First-principles data

β-ZrF$_4$($\bar{1}$11) surface, reaction Zr* + 4 F* + 4 SiH4(g) → Zr vacancy + ZrH4(g) + 4 SiH3F(g) at a top Zr atom (originally bonded to 6 F), lateral cell area of 1.80 nm²
functional: r2SCAN+rVV10
remark: this method missed its lab check on which materials etch
overall reaction energy per atom removed: 7.81 eV

α-AlF$_3$(01$\bar{1}$2) with one extra AlF$_3$ formula unit, reaction Al* + 3 F* + Hdmae(g) → AlF2(dmae)(g) + HF(g) (dmae = 2-dimethylaminoethoxide) at the added Al atom (originally bonded to 5 F), lateral cell area of 1.92 nm²
functional: RPBE//r2SCAN+rVV10
remark: r2SCAN+rVV10 missed its lab check on which materials etch
overall reaction energy per atom removed: 1.30 eV

bulk InF3 (R-3c), etch reaction InF3(s) + 3 Hacnac(g) → In(acnac)3(g) + 3 HF(g) (acnac = 4-iminopent-2-en-2-olate)
functional: r2SCAN+rVV10
overall reaction energy per atom removed: 2.45 eV

NiCl$_2$(10$\bar{1}$4) + 1 NiCl$_2$ unit, reaction Ni* + 2 Cl* + HI(g) → NiClI(g) + HCl(g) at the added Ni atom (originally bonded to 4 Cl), lateral cell area of 1.44 nm²
functional: RPBE//r2SCAN+rVV10
remark: r2SCAN+rVV10 missed its lab check on which materials etch; its electronic state is in doubt
overall reaction energy per atom removed: -0.06 eV